Simulation summary

1. non-crystalline SiO2 with 4.1 surface OH groups per square nanometer, reaction O-H* + Ru(tmm)(CO)3 → O-Ru(CO)3(tmm·H)* (Ru(tmm)(CO)3 = tricarbonyl(trimethylenemethane)ruthenium) at a full inhibitor layer of butyltrihydroxysilane (bound by Si(nBu)(OH)3 + H* → SiC4H11O2* + H2O; 2.8 per nm²), 1.45 nm² cell: optB88-vdW//r2SCAN+rVV10 (remark: not checked against measurements; from a constrained structure, not a true saddle; one patch of a glass that a learned potential made; the slab has a lower form; the true top may be higher) TS energy relative to separated reactants -0.13 eV, ΔE‡ (from the adsorbed state) 0.78 eV, ΔE‡ shift of the TS level by the inhibitor (inhibited − uninhibited, best site on each) -0.03 eV